{"compound": "TiN", "space_group": "Fm-3m", "system": "adsorbed atomic H on the (100) surface, unreconstructed, with the step along [010], on the vicinal (501) surface with terraces 10.5 Å wide, one H per 8.4 Å of step", "method": "RPBE on rescaled PBEsol geometries", "remark": "the same calculation in r2SCAN+rVV10 missed its lab check; a single point with large forces left, so relaxing it would change the energy", "binding energy to the step (from its best terrace site to its best step site, positive if it gathers at steps) [eV]": 0.90, "change in the step energy per length (on moving the H from the terrace to the step) [meV/Å]": -105, "log10 of the ratio of its best step site's occupancy to its best terrace site's (dilute Boltzmann estimate at 25 °C)": 15.2, "log10 of the ratio of its best step site's occupancy to its best terrace site's (dilute Boltzmann estimate at 200 °C)": 9.6, "log10 of the ratio of its best step site's occupancy to its best terrace site's (dilute Boltzmann estimate at 400 °C)": 6.7}
{"compound": "Cu", "space_group": "Fm-3m", "system": "gold as a solute on the (111) face, unreconstructed, with the B step (close-packed, with a triangular microfacet), on the vicinal (332) surface with terraces 11.7 Å wide, one Au per 7.6 Å of step", "method": "r2SCAN+rVV10 on rescaled PBEsol geometries", "remark": "this method missed its lab check", "binding energy to the step (from its best terrace site to its best step site, positive if it gathers at steps) [eV]": 0.06, "change in the step energy per length (on moving the Au from the terrace to the step) [meV/Å]": -8, "log10 of the ratio of its best step site's occupancy to its best terrace site's (dilute Boltzmann estimate at 25 °C)": 1.0, "log10 of the ratio of its best step site's occupancy to its best terrace site's (dilute Boltzmann estimate at 200 °C)": 0.6, "log10 of the ratio of its best step site's occupancy to its best terrace site's (dilute Boltzmann estimate at 400 °C)": 0.4}